{"formula": "Sr₄Ti₄O₁₁", "sg": "Amm2", "xc": "vdW-DF-cx", "total magnetic moment per atom [μ_B/atom]": 0.1}